{"compound": "AgAuGa₂Se₄", "space_group": "I-4, tetragonal", "system": "+1.5% uniaxial strain along [100]", "method": "DFT-PBEsol", "energy relative to the unstrained structure [meV per atom]": 0.590, "uniaxial stress (tension positive) [GPa]": 0.535}
{"compound": "Au2CuSn4", "space_group": "C2/m", "system": "+4.5% biaxial strain in the (010) plane, other dimensions held", "method": "DFT-PBEsol", "remark": "doubtful", "energy relative to the unstrained structure [meV per atom]": 39.41}
{"compound": "Ag₂HgSSnTe₃", "space_group": "Cm, monoclinic", "system": "+0.8% biaxial strain in the (010) plane", "method": "PET-OMat-S (machine-learned potential)", "energy relative to the unstrained structure [meV per atom]": 0.784, "average in-plane normal stress (+ tensile, − compressive) [GPa]": 0.479}
{"compound": "Mn₃Ta₅", "space_group": "P4/mmm, tetragonal", "system": "+0.75% uniaxial strain along [001]", "method": "MACE-MPA-0 (machine-learned potential)", "energy relative to the unstrained structure [meV per atom]": 0.760, "uniaxial stress (tension positive) [GPa]": 2.095}
{"compound": "lakargiite (CaO₃Zr)", "system": "+1.6% uniaxial strain along [010], other dimensions held", "method": "PET-OMAD-S (machine-learned potential)", "energy relative to the unstrained structure [meV per atom]": 2.712, "uniaxial stress (tension positive) [GPa]": 4.193}
{"compound": "B6PBi3Sb2", "space_group": "P3m1", "system": "+1.6% uniaxial strain along [1-100]", "method": "SevenNet-0 (machine-learned potential)", "energy relative to the unstrained structure [meV per atom]": 1.505, "uniaxial stress (tension positive) [GPa]": 1.641}
{"compound": "GaAl3As2P2", "space_group": "Pm", "system": "-4.5% uniaxial strain along [010]", "method": "GFN1-xTB (tight binding)", "energy relative to the unstrained structure [meV per atom]": 14.26, "uniaxial stress (tension positive) [GPa]": -4.843}
{"compound": "moganite (O₂Si)", "system": "+3% shear strain between [010] and [001]", "method": "BKS (force field)", "remark": "doubtful", "energy relative to the unstrained structure [meV per atom]": 0.830, "τ [GPa]": 0.729}
{"compound": "BrCa₂H₃", "space_group": "P-3m1, trigonal", "system": "+0.8% uniaxial strain along [0001]", "method": "DFT (LDA)", "energy relative to the unstrained structure [meV per atom]": 0.129, "uniaxial stress (tension positive) [GPa]": 0.718}
{"compound": "tetragonal LaO₄V", "space_group": "I4₁/amd, tetragonal", "system": "+2% uniaxial strain along [100]", "method": "SOGGA", "energy relative to the unstrained structure [meV per atom]": 2.812, "uniaxial stress (tension positive) [GPa]": 3.190}
{"compound": "ordered RbSr₀.₅Ca₀.₅As₀.₅P₀.₅", "space_group": "Pm, monoclinic", "system": "+1.5% uniaxial strain along [100]", "method": "SevenNet-0+D3(BJ) (machine-learned potential)", "energy relative to the unstrained structure [meV per atom]": 0.398, "uniaxial stress (tension positive) [GPa]": 0.223}
{"compound": "Pt2AuCu2Pd3", "space_group": "C2/m", "system": "+3.6% uniaxial strain along [010]", "method": "SevenNet-l3i5 (machine-learned potential)", "energy relative to the unstrained structure [meV per atom]": 4.271, "uniaxial stress (tension positive) [GPa]": 2.671}
{"compound": "MoNbS₆Ti", "space_group": "P3m1, trigonal", "system": "+1% biaxial strain in the (0001) plane", "method": "rVV10", "energy relative to the unstrained structure [meV per atom]": 2.639, "average in-plane normal stress (+ tensile, − compressive) [GPa]": 2.153}
{"compound": "As₂Nb", "space_group": "C2/m, monoclinic", "system": "+1.2% biaxial strain in the (001) plane", "method": "BEEF-vdW", "energy relative to the unstrained structure [meV per atom]": 4.063, "average in-plane normal stress (+ tensile, − compressive) [GPa]": 3.041}
{"compound": "alpha-PtTi", "system": "+1.5% uniaxial strain along [010]", "method": "MACE-MPA-0 (machine-learned potential)", "energy relative to the unstrained structure [meV per atom]": 2.588, "uniaxial stress (tension positive) [GPa]": 3.412}
{"compound": "Li₇Pt", "space_group": "Fm-3m, cubic", "system": "+2% biaxial strain in the (001) plane", "method": "DFT-r2SCAN", "energy relative to the unstrained structure [meV per atom]": 0.793, "average in-plane normal stress (+ tensile, − compressive) [GPa]": 0.304}